DFT results

With r2SCAN meta-GGA, we obtain for orthorhombic TiSiO4 (titanium orthosilicate) (Pmc2_1, orthorhombic) a density of 2.912 g/cc, an average distance from each atom to its closest neighbor of 1.734 Å, a cell parameter a of 3.632 Å, a cell parameter along the b axis of 8.164 Å, a c lattice constant of 5.383 Å and an average Si-site bond length (5 nearest neighbors) of 1.731 Å.
With HSE06 hybrid DFT, we obtain for monoclinic CsLiSnBr4Cl2 (C2, monoclinic) a cell parameter a of 6.824 Å, a cell parameter along the b axis of 11.99 Å, a c lattice constant of 8.047 Å, a density of 3.276 g/cc, an average distance from each atom to its closest neighbor of 2.649 Å and a β (conventional cell) of 92.35 °.
Calculations on tetragonal Pd2NiAl3 (P4/mmm, tetragonal) with SOGGA yield an average volume per atom of 13.2 Å3/atom.
Calculations on Hf4CuZnN2 (P-6m2) with MS-PBEl yield a density of electronic states g(E) within roughly 0.2 eV on either side of the Fermi level of 0.589 states/eV per atom.
Calculations on rhombohedral Mg3InGe8 (R-3m, rhombohedral) with vdW-DF2 yield a calculated energy band gap of 0.00 eV.
Calculations on rhombohedral Cu3S2Se (R3m, rhombohedral) with SevenNet-0 (machine-learned potential) yield a bulk modulus of 81 GPa.
Calculations on tetragonal Hf3VCN2 (I4mm, tetragonal) with SG4 yield a density of electronic states g(E) within roughly 0.2 eV on either side of the Fermi level of 0.472 states/eV per atom.
Calculations on monoclinic ordered Sn0.5Ge0.5As (Cm, monoclinic) with MACE-MPA-0+D3(BJ) (machine-learned potential) yield a formation energy of -0.01 eV atom⁻¹.
Calculations on rhombohedral Ta3Mn2 (R-3m, rhombohedral) with DFT (PBEsol) yield a minimum optical phonon frequency ω_min at the Γ point (imaginary modes negative) of 155.1 cm⁻¹.
With r2SCAN+D3(BJ), we obtain for rhombohedral Y6WO12 (R-3, rhombohedral) a static dielectric constant of 21.5.
Calculations on cubic Ca6ZrSe2S6 (Fm-3m, cubic) with DFT (PBEsol) yield a calculated lowest direct bandgap of 1.928 eV.
With r2SCAN meta-GGA, we obtain for Sc6Ni2PdZn3 (Cmmm) a formation energy of -0.52 eV atom⁻¹.
With r2SCAN+rVV10, we obtain for Hf3Bi (Pm-3n) a density of electronic states g(E) within roughly 0.2 eV on either side of the Fermi level of 1.153 states/eV per atom.
With DFT (PBEsol), we obtain for monoclinic Ba2TcH7 (Cm, monoclinic) (sheared by +6.75% between the [001] and [010] axes) an average distance from each atom to its closest neighbor of 1.883 Å.
Calculations on ZrCoZn (Cmcm) (+0.8% uniaxial strain along [001]) with r2SCAN meta-GGA yield a cell parameter a of 3.991 Å, a cell parameter along the b axis of 8.920 Å, a c lattice constant of 5.126 Å, a density of 7.846 g/cc, an average distance from each atom to its closest neighbor of 2.567 Å and a shortest bond length from Zr to its first coordination sphere of 2.654 Å.
With MACE-MPA-0 (machine-learned potential), we obtain for trigonal Ba2SrHf3O9 (P-3m1, trigonal) a minimum optical phonon frequency ω_min at the Γ point (imaginary modes negative) of -68.51 cm⁻¹.